Simulation summary

Formula, Symmetry, experiment, Functional, Result
zinc manganese selenide ZnMnSe2, Pmn21, "Zn0.5Mn0.5Se (alloy, wurtzite, P63mc): density 4.7869 g/cm³ (X-ray density, X-ray diffraction)", r²SCAN+rVV10, density 4.91 g/cm³; energy above competing phases 23 meV/atom; cohesive energy 3.49 eV/atom
strontium iron phosphide SrFe5P3, Cmcm, -, r²SCAN, density 5.84 g/cm³; energy above competing phases 61 meV/atom; cohesive energy 4.41 eV/atom; states at Fermi level 0.50 per eV per atom
Zr2Zn2Sn, Cm, -, r²SCAN, density 7.54 g/cm³; energy above competing phases 54 meV/atom; cohesive energy 3.95 eV/atom; states at Fermi level 0.50 per eV per atom
bismuth vanadium oxide BiVO4, Ama2, "BiVO4 (pucherite, Pbcn): density 6.63 g/cm³ (calculated from unit cell, X-ray)", r²SCAN, density 7.07 g/cm³; energy above competing phases 69 meV/atom; cohesive energy 5.10 eV/atom
LiBiO2, Cc, -, optB86b-vdW, density 7.02 g/cm³
zinc oxide Zn3O, P3, -, r²SCAN, density 6.70 g/cm³; energy above competing phases 51 meV/atom; cohesive energy 2.58 eV/atom; states at Fermi level 0.14 per eV per atom
LaBi5O9, Cm, -, r²SCAN+rVV10, density 8.89 g/cm³; energy above competing phases 73 meV/atom; cohesive energy 4.54 eV/atom
bismuth ruthenium oxide BiRu2O5, Pnma, -, r²SCAN+rVV10, density 9.04 g/cm³; energy above competing phases 52 meV/atom; cohesive energy 4.95 eV/atom; states at Fermi level 0.52 per eV per atom